crystal, space group, case, functional, result
Lu3Pt4, R-3, -, r2SCAN meta-GGA, formation enthalpy -1.32 eV/atom
trigonal Sr3NiTa2O9, "P-3m1, no. 164", -, r2SCAN+U, n-type DOS effective mass 0.99 m_0; effective density of states in the conduction band at room temperature 2.5e+19 cm^-3; energy of the next same-spin conduction band above the lowest conduction band 0.13 eV; m_h 1.2 m_0; hole density-of-states effective mass 4.1 m_0; effective density of states in the valence band at room temperature 2.1e+20 cm^-3
trigonal TlLu(SeO4)2, "P-3m1, no. 164", -, r2SCAN meta-GGA, convex hull distance ΔE_hull 14 meV per atom; cohesive energy of the solid 4.32 eV/atom; volumetric mass density 5.11 g/cm3; ΔE_f with SOC -1.446 eV/atom
Sr2Au6Si, Fm-3m, -, r2SCAN meta-GGA, interband part of Im ε(ω) at a photon energy of 0.5 eV 55; interband part of Im ε(ω) at a photon energy of 0.75 eV 34; interband part of Im ε(ω) at a photon energy of 1 eV 33; interband part of Im ε(ω) at a photon energy of 1.25 eV 21; interband part of Im ε(ω) at a photon energy of 1.5 eV 11; interband part of Im ε(ω) at a photon energy of 2 eV 16
La2Mg4CuAg, Amm2, -, r2SCAN meta-GGA, DOS at E_F 0.56 per eV per atom
trigonal Y2Mg3Au4, "P-3m1, no. 164", -, r2SCAN meta-GGA, "free-carrier plasma frequency 4.69 eV; root-mean-square Fermi velocity 5.69 ×10⁵ m/s; ρλ 14.0 ×10⁻¹⁶ Ω m²; minimum plasma frequency 3.91 eV; ω_p,max 5.03 eV; ρλ along the most favorable axis 12.3 ×10⁻¹⁶ Ω m²"
LaScPd2Zn2, P-3m1, -, r2SCAN meta-GGA, nearest-neighbour Pd–Zn distance 2.56 Å; nearest-neighbour Sc–Zn distance 2.91 Å; nearest-neighbour La–Pd distance 3.31 Å
tetragonal AgAu4, "I4/m, no. 87", -, r2SCAN meta-GGA, silver 4d occupation number per atom 9.9; occupied Ag 4d band center relative to the Fermi level -4.58 eV; gold 5d occupation number per atom 9.8; occupied Au 5d band center relative to the Fermi level -4.27 eV
monoclinic BaTiO3, "C2/c, no. 15", -, r2SCAN meta-GGA, Bader volume averaged over Ba sites 24.8 Å3; Bader volume averaged over Ti sites 8.7 Å3; Bader volume averaged over O sites 18.5 Å3
Na2Ga3Sb3, Pnma, 121Sb Mössbauer spectrum, r2SCAN+rVV10, average isomer shift relative to InSb 0.38 mm/s
orthorhombic Y3NiAl2, "Pnma, no. 62", -, r2SCAN meta-GGA, Bader volume averaged over Y sites 18.7 Å3; Bader volume averaged over Ni sites 25.8 Å3; Bader volume averaged over Al sites 30.3 Å3
Sr6PuO8, Fm-3m, -, r2SCAN+U, Bader volume averaged over Sr sites 17.6 Å3; Bader volume averaged over Pu sites 16.0 Å3; Bader volume averaged over O sites 18.2 Å3